wurtzite CdSe (space group P63mc), Sb substituting for Cd, 1 in 18 / DFT-r2SCAN / calculated widest gap near the Fermi level: 0.942 eV / calculated gap between filled and empty levels: 0.000 eV; vs measured: undoped CdSe (P63mc): band gap = 1.74 eV (300 K)
SiSn (space group I213, cubic) / r²SCAN+SOC / density of states within about 0.2 eV of the Fermi level: 0.340 states/eV per atom
MoNbS4, aluminum replacing molybdenum in a sheet, +4% in-plane biaxial strain, 16.7% Al doping / rev-vdW-DF2 / work function: 6.22 eV
Ag2S2SeSn (space group Cmc21, orthorhombic), (100) slab, 18.3 Å thick / r²SCAN+D3(BJ) / surface energy: 0.33 J/m2
PtS (space group P42/m, tetragonal) / GFN1-xTB (tight binding) / calculated band gap: 0.23 eV; vs measured: PtS (P42/mmc): optical gap = 0.8 eV (298 K)
As2GaIn5Sb4 (space group Pm, monoclinic), phosphorus replacing antimony (site 4 of 4), on 1 of 8 sublattice sites / DFT-PBEsol / substitution energy: -0.03 eV
Au4Cu3 (space group I4/mmm, tetragonal), (100) slab, 4.4 Å thick / DFT-r2SCAN / mean distance to the nearest neighbour: 2.525 Å / distance between the film's outermost nuclei: 3.162 Å / shortest distance between two atoms: 2.320 Å
cubic CaO3Si perovskite, niobium replacing calcium, on 1 of 8 sublattice sites / PBEsol+DMFT / largest lasting moment of a d shell in the paramagnet: 2.820 μB / largest instantaneous moment of a d shell: 2.902 μB
CaSn2 (space group R-3m, rhombohedral), (11-20) slab, 6.6 Å thick / DFT-PBEsol / work function: 3.79 eV
Co2Pt (space group I4/mmm, tetragonal) / DFT-PBEsol / density of states within about 0.4 eV of the Fermi level: 1.041 states/eV per atom / spin polarisation near the Fermi level: -50.48 % / largest spin moment on one atom: 1.795 μB
Pb4Se5Sn (space group R-3m, rhombohedral), sulfur replacing selenium (site 2 of 3), 20% S substitution / r²SCAN+rVV10 / calculated widest gap near the Fermi level: 0.313 eV / calculated gap between filled and empty levels: 0.313 eV
Ta2Au (space group P-1) / PET-OMat-S (machine-learned potential) / volume: 18.0 Å³/atom
Ag2Ca (space group Imma, orthorhombic), zirconium replacing calcium, on 1 of 8 sublattice sites / optB86b-vdW / density of states within about 0.4 eV of the Fermi level: 0.541 states/eV per atom
IrO4Ti (space group Pmn21, orthorhombic), (010) slab, 9.1 Å thick / DFT-PBEsol (remark: doubtful: the average over energy may be far from the value at the Fermi level itself, and can even change the other way) / density of states within about 0.2 eV of the Fermi level: 0.408 states/eV per atom
HfZr7S4 (space group C2/m), close pair / DFT-r2SCAN / shortest distance between the two Hf atoms: 3.113 Å
Au5Ag (space group P4/mmm), neutral Ag vacancy, 24-atom cell, Ag-rich / DFT-PBEsol / defect formation energy: 0.99 eV
KH2MnPO5 (space group Pmn21), (100) surface, 8.5 Å film / LDA+U (remark: not the ground state) / electron affinity: 2.57 eV
AgPt4 (space group C2/m, monoclinic) / DFT (LDA) (remark: doubtful: it includes the strain energy of another functional's geometry) / energy of formation: 0.04 eV/atom
NbSbSi (space group P4/nmm, tetragonal) / DFT-PBEsol / density of states within about 0.2 eV of the Fermi level: 0.177 states/eV per atom / shear modulus (Hill average): 109.4 GPa / Young's modulus (Hill average): 263.0 GPa / elastic constant C11: 266.7 GPa / elastic constant C12: 93.30 GPa / elastic constant C13: 81.89 GPa
Ca2CuGe3Zn4 (space group P-4m2, tetragonal), neutral germanium vacancy (4-fold site), supercell size: 30 atoms, reference: pure elements / DFT-PBEsol / defect formation energy: 1.31 eV
CaSi8Y3 (space group P-4m2, tetragonal), neutral silicon vacancy (site 2 of 4), supercell size: 48 atoms, reference: pure elements / DFT-r2SCAN / defect formation energy: -0.11 eV
Al5As3GaSb3 (space group Pm, monoclinic), neutral antisite arsenic on the aluminum sublattice (site 3 of 5), supercell size: 48 atoms, reference: pure elements / PET-OMat-S (machine-learned potential) / defect formation energy: 1.66 eV
NiSc3Zn2 (space group Cmmm, orthorhombic), (010) slab, 6.9 Å thick / optB88-vdW / density of states within about 0.2 eV of the Fermi level: 1.242 states/eV per atom
Br6GePb2 (space group P-31m, trigonal), freestanding sheet, 2 monolayers / DFT-HSE06 / mean electron mass: 0.32 m_e